Calculated properties

Task: estimate the r2SCAN+rVV10 result for tetragonal Ti5Te4(110) covered by body-centered tetragonal In(001), coincidence cell 2.
Answer: work of interfacial separation 0.656 J/m2, minimum distance across the interface d_min 2.97 Å and work function of the film minus that of the substrate 0.224 eV

Q: What does r2SCAN+rVV10 give for monoclinic Bi2In4S9(100) covered by fcc Al(100) (remark: this method failed a lab check: work of separation)?
A: The work of interfacial separation is 0.470 J/m2.

Q: What does r2SCAN+rVV10 give for orthorhombic Sr3GeO(100) covered by cubic RbI(110)?
A: The work of interfacial separation is 0.488 J/m2, the minimum distance across the interface d_min is 3.56 Å and the interface dipole is -0.692 eV.

Task: estimate the r2SCAN+rVV10 result for CuPd(110) on a W-terminated WC(0001) substrate.
Answer: work of separation (WoS) 4.51 J/m2, Wad (capped at 2γ_metal) 3.90 J/m2, contact angle 0 degrees and interfacial distance 2.21 Å

Q: What does r2SCAN+rVV10 give for cubic GeTe(111) covered by C15 YPt2(110), coincidence cell 2 (remark: this method failed a lab check: work of separation)?
A: The work of interfacial separation is 2.01 J/m2.

Q: What does r2SCAN+rVV10 give for P41212 TeO2(110) on I-42d AgGaS2(101)?
A: The work of interfacial separation is 0.577 J/m2, the minimum distance across the interface d_min is 1.89 Å and the interface dipole is -0.960 eV.

Q: What does r2SCAN+rVV10 give for trigonal SrZn2As2(0001) covered by zinc-blende ZnTe(111)A, coincidence cell 2?
A: The work of interfacial separation is 0.771 J/m2, the minimum distance across the interface d_min is 2.62 Å and the interface dipole is -0.210 eV.

Q: What does r2SCAN+rVV10 give for Im-3m Li(100) on Fm-3m GdSb(100)?
A: The work of interfacial separation is 1.09 J/m2, the minimum distance across the interface d_min is 2.66 Å and the work function of the film minus that of the substrate is -1.06 eV.

Q: What does r2SCAN+rVV10 give for rhombohedral B(11-20) covered by cubic ZnSe(110)?
A: The work of interfacial separation is 1.13 J/m2, the minimum distance across the interface d_min is 1.98 Å and the interface dipole is 0.883 eV.

Q: What does r2SCAN+rVV10 give for orthorhombic Cs2P3(111) covered by tetragonal CdZnTe2(100) [zincblende (110)]?
A: The work of interfacial separation is 0.394 J/m2, the minimum distance across the interface d_min is 2.67 Å and the interface dipole is 2.06 eV.

Task: estimate the r2SCAN+rVV10 result for cubic Xe(100) covered by monoclinic NbAs2(10-1) (remark: this method failed a lab check: work of separation).
Answer: work of interfacial separation 0.169 J/m2

Q: What does r2SCAN+rVV10 give for fcc Cu(111) covered by hexagonal NbSi2(10-10)?
A: The work of interfacial separation is 3.07 J/m2, the minimum distance across the interface d_min is 2.23 Å and the work function of the film minus that of the substrate is -0.447 eV.

Q: What does r2SCAN+rVV10 give for rhombohedral Bi2Te2S(0001) covered by HfO2(010) (Pbca)?
A: The work of interfacial separation is 0.375 J/m2, the minimum distance across the interface d_min is 2.93 Å and the interface dipole is 0.608 eV.

Q: What does r2SCAN+rVV10 give for trigonal AgScSe2(10-10) covered by rhombohedral Bi(0001), coincidence cell 2 (remark: this method failed a lab check: work of separation)?
A: The work of interfacial separation is 0.420 J/m2.

Q: What does r2SCAN+rVV10 give for orthorhombic Y3GaO6(110) covered by fcc Cu(100) (remark: this method failed a lab check: work of separation)?
A: The work of interfacial separation is 0.978 J/m2.

Task: estimate the r2SCAN+rVV10 result for L10 MnPt(001) covered by rhombohedral Ni3Se2(01-12).
Answer: work of interfacial separation 2.24 J/m2, minimum distance across the interface d_min 2.42 Å and work function of the film minus that of the substrate 0.389 eV

Q: What does r2SCAN+rVV10 give for P-3m1 TiSe2(0001) on Pnnm FeAs2(001) (remark: this method failed a lab check: work of separation)?
A: The work of interfacial separation is 0.982 J/m2.

Q: What does r2SCAN+rVV10 give for Fm-3m Pt(111) on P3121 AlAsO4(01-12), fit 2 (remark: this method failed a lab check: work of separation)?
A: The work of interfacial separation is 1.34 J/m2.

Task: estimate the r2SCAN+rVV10 result for Pmn21 Cu2MgSiS4(010) on P21/c Ba2Bi2O5(100).
Answer: work of interfacial separation 0.629 J/m2, minimum distance across the interface d_min 1.63 Å and interface dipole 2.51 eV

Q: What does r2SCAN+rVV10 give for P63/mmc Na3Sb(0001) on P63/mmc WSe2(0001)?
A: The work of interfacial separation is 0.358 J/m2, the minimum distance across the interface d_min is 3.02 Å and the interface dipole is -1.34 eV.

Task: estimate the r2SCAN+rVV10 result for C15 MgCu2(110) covered by bcc Na(110), coincidence cell 2.
Answer: work of interfacial separation 1.24 J/m2, minimum distance across the interface d_min 2.78 Å and work function of the film minus that of the substrate -1.23 eV

Task: estimate the r2SCAN+rVV10 result for P6/mmm LaGa2(0001) on P-62m CaP(10-10) (remark: this method failed a lab check: work of separation).
Answer: work of interfacial separation 1.64 J/m2

Q: What does r2SCAN+rVV10 give for P63/mcm Zr5Al3C(10-10) on P6/mmm YB2(10-11)?
A: The work of interfacial separation is 2.87 J/m2, the minimum distance across the interface d_min is 2.09 Å and the work function of the film minus that of the substrate is 1.38 eV.

Q: What does r2SCAN+rVV10 give for hexagonal MoS2(0001) covered by hexagonal MoN(11-20) (remark: this method failed a lab check: work of separation)?
A: The work of interfacial separation is 1.35 J/m2.

Task: estimate the r2SCAN+rVV10 result for P213 CoSi(100) on I4/mmm TaNi2(112), fit 2.
Answer: work of interfacial separation 4.90 J/m2, minimum distance across the interface d_min 2.19 Å and work function of the film minus that of the substrate 0.129 eV

Q: What does r2SCAN+rVV10 give for orthorhombic MgB7(010) covered by C15 MgCu2(110) (remark: this method failed a lab check: work of separation)?
A: The work of interfacial separation is 2.58 J/m2.

Q: What does r2SCAN+rVV10 give for tetragonal CuGaS2(103) covered by hexagonal V2AlC(0001), coincidence cell 2 (remark: this method failed a lab check: work of separation)?
A: The work of interfacial separation is 3.16 J/m2.

Q: What does r2SCAN+rVV10 give for tetragonal CuGaSe2(110) covered by tetragonal PrOI(001)?
A: The work of interfacial separation is 0.211 J/m2, the minimum distance across the interface d_min is 3.70 Å and the interface dipole is -0.120 eV.

Q: What does r2SCAN+rVV10 give for triclinic In4Sn3O12(001) covered by rhombohedral InSe(0001)?
A: The work of interfacial separation is 0.325 J/m2, the minimum distance across the interface d_min is 2.84 Å and the interface dipole is -0.389 eV.

Q: What does r2SCAN+rVV10 give for P-62m Pd2Si(0001) on Pm-3m LaSn3(111)?
A: The work of interfacial separation is 2.17 J/m2, the minimum distance across the interface d_min is 2.63 Å and the work function of the film minus that of the substrate is 1.01 eV.

Q: What does r2SCAN+rVV10 give for tetragonal CaHCl(001) covered by α-Bi2Ti4O11(100)?
A: The work of interfacial separation is 0.132 J/m2, the minimum distance across the interface d_min is 2.62 Å and the interface dipole is -0.845 eV.

Q: What does r2SCAN+rVV10 give for Fm-3m K2O(110) on Cc Cu2GeSe3(010)?
A: The work of interfacial separation is 1.42 J/m2, the minimum distance across the interface d_min is 1.74 Å and the interface dipole is -3.29 eV.